Formula & Symmetry & Functional & K$_0$ [GPa] \\
\hline
Tl3BiS4 & I4/mmm & PET-MAD-S 1.6 (machine-learned potential) & 48 \\
ZnPt$_4$Ag$_3$ & #139 & PET-OMAD-S (machine-learned potential) & 182 \\
ZnPdYLa & #216 & SOGGA & 74 \\
RhRuZr$_4$ & #123 & SevenNet-0 (machine-learned potential) & 117 \\
Ga$_4$HgAs$_4$S & #160 & MACE-MPA-0 (machine-learned potential) & 59 \\
Zr6Zn4InSn & I4/mmm & PET-OMAD-S (machine-learned potential) & 105 \\
SnNiCa & #129 & PET-OMat-S (machine-learned potential) & 54 \\
LiY$_2$Mg & #99 & DFT (PBEsol) & 35 \\